detailed balance with unit sticking on r2SCAN+rVV10//rev-vdW-DF2 run on adsorbed SiCl2I2 on Si-terminated Mo5Si3(110) (remark: the same calculation in rev-vdW-DF2 missed its lab check on binding energies) finished: log10(k_des/s⁻¹) at 200 °C = 9.6, log10(k_des/s⁻¹) at 300 °C = 10.8, log10(k_des/s⁻¹) at 400 °C = 11.6
detailed balance with unit sticking on r2SCAN+rVV10//rev-vdW-DF2 run on Al(iPrNC(CH3)NiPr)Cl2 on Al-terminated Ni2Al3(10-11), iPr-amd: N,N'-diisopropylacetamidinate (remark: the same calculation in rev-vdW-DF2 missed its lab check on binding energies; some starts fell apart, so it may be short-lived) finished: log10(k_des/s⁻¹) at 200 °C = 1.9, log10(k_des/s⁻¹) at 300 °C = 5.2, log10(k_des/s⁻¹) at 400 °C = 7.5
detailed balance with unit sticking on rev-vdW-DF2 run on CH3N(CH3)CH2CHNCH3 adsorbed on Al-terminated NiAl(100) (remark: this method missed its lab check on binding energies) finished: log10(k_des/s⁻¹) at 200 °C = -15.4, log10(k_des/s⁻¹) at 300 °C = -9.2, log10(k_des/s⁻¹) at 400 °C = -4.8
detailed balance with unit sticking on rev-vdW-DF2 run on AlH2(hfac) adsorbed on Al/Cu-terminated η2-CuAl(001) (axes b < c < a), hfac: hexafluoroacetylacetonate (remark: this method missed its lab check on binding energies) finished: log10(k_des/s⁻¹) at 200 °C = -16.1, log10(k_des/s⁻¹) at 300 °C = -9.9, log10(k_des/s⁻¹) at 400 °C = -5.6
detailed balance with unit sticking on optB88-vdW//rev-vdW-DF2 run on CH2NH adsorbed on RuAl(110) exposing both Al and Ru atoms (remark: the same calculation in rev-vdW-DF2 missed its lab check on binding energies) finished: log10(k_des/s⁻¹) at 200 °C = -1.2, log10(k_des/s⁻¹) at 300 °C = 2.1, log10(k_des/s⁻¹) at 400 °C = 4.4
detailed balance with unit sticking on optB88-vdW//rev-vdW-DF2 run on Al(C2H5)2Cp adsorbed on Al/Cu-terminated θ-CuAl2(101) (remark: the same calculation in rev-vdW-DF2 missed its lab check on binding energies) finished: log10(k_des/s⁻¹) at 200 °C = 3.0, log10(k_des/s⁻¹) at 300 °C = 5.5, log10(k_des/s⁻¹) at 400 °C = 7.3
detailed balance with unit sticking on RPBE//rev-vdW-DF2 run on adsorbed ZrBr4 on the Al-terminated ZrAl3(110) slab in the D0₂₃ structure (remark: the same calculation in rev-vdW-DF2 missed its lab check on binding energies) finished: log10(k_des/s⁻¹) at 200 °C = 6.3, log10(k_des/s⁻¹) at 300 °C = 8.2, log10(k_des/s⁻¹) at 400 °C = 9.5
detailed balance with unit sticking on r2SCAN+rVV10//rev-vdW-DF2 run on adsorbed AlH2(Me-amd) on cobalt (0001), Me-amd: N,N'-dimethylacetamidinate (remark: the same calculation in rev-vdW-DF2 missed its lab check on binding energies) finished: log10(k_des/s⁻¹) at 200 °C = -6.2, log10(k_des/s⁻¹) at 300 °C = -1.7, log10(k_des/s⁻¹) at 400 °C = 1.4
detailed balance with unit sticking on rev-vdW-DF2 run on Ru(Me-amd)2(CO)2 adsorbed on Ru(0001), Me-amd: N,N'-dimethylacetamidinate (remark: this method missed its lab check on binding energies) finished: log10(k_des/s⁻¹) at 200 °C = -25.3, log10(k_des/s⁻¹) at 300 °C = -16.6, log10(k_des/s⁻¹) at 400 °C = -10.4